Compound & Space group & Method & Resistivity times mean free path along worst axis [×10⁻¹⁶ Ω m²] \\
\hline
Ni8ZnGe2 & Immm & r²SCAN & 18.9 \\